Simulation summary

Cl adsorbed on free-standing single-layer 2H-WTe2 by HSE06 hybrid DFT (remark: a further charge may be stable) → ground-state charge for electron chemical potential at midgap -1 e, most positive stable charge state 1 e, stable charge state, min. -1 e
an adatom of H on free-standing monolayer ZrNCl (β) by HSE06 hybrid DFT → ground-state charge for electron chemical potential at midgap 1 e, most positive stable charge state 1 e, stable charge state, min. 0.00 e
Os on Pt's site in free-standing monolayer 1T-PtS2 by r²SCAN+rVV10 → ground-state charge for electron chemical potential at midgap 0.00 e
Sc_S in free-standing monolayer 2H-WS2 by dielectric-dependent range-separated hybrid r²SCAN → ground-state charge for electron chemical potential at midgap 0.00 e, most positive stable charge state 1 e, stable charge state, min. -1 e
free-standing SnO monolayer with an Cl adatom by rev-vdW-DF2 → ground-state charge for electron chemical potential at midgap -1 e